First-principles data

rhombohedral MgBe3SeTe3 (R3m); SevenNet-l3i5 (machine-learned potential); lowest zone-center optical phonon frequency (negative if imaginary) 27.98 1/cm
tetragonal Zn2RuY3 (P4/mmm); DFT (PBEsol); lowest zone-center optical phonon frequency (negative if imaginary) 74.34 1/cm; phonon-limited basal-plane resistivity at 300 K 33.18 μΩ-cm; c-axis resistivity due to electron-phonon scattering at 300 K 42.27 μΩ-cm; λ 0.578; average distance an electron travels between collisions at 300 K 3.861 nm
orthorhombic Nb5Ta (Cmmm), same cell size and shape as TaMo5; HISS; lowest zone-center optical phonon frequency (negative if imaginary) 143.8 1/cm
rhombohedral BiScS3 (R3c), uniaxially strained by -0.8% along [1-100]; r2SCAN meta-GGA; lowest zone-center optical phonon frequency (negative if imaginary) 50.80 1/cm
Pb3SnO6 (R-3), at 1.5 GPa; DFT-LDA; lowest zone-center optical phonon frequency (negative if imaginary) 70.19 1/cm
α-O, pressurized to 4.5 GPa; r2SCAN+D3(BJ); lowest zone-center optical phonon frequency (negative if imaginary) 43.82 1/cm
tetragonal CdLaZn4 (P4/mmm); DFT (PBEsol); lowest zone-center optical phonon frequency (negative if imaginary) 53.72 1/cm
hexagonal Ga2PtRhTi2 (P-6m2); r2SCAN meta-GGA; lowest zone-center optical phonon frequency (negative if imaginary) 58.42 1/cm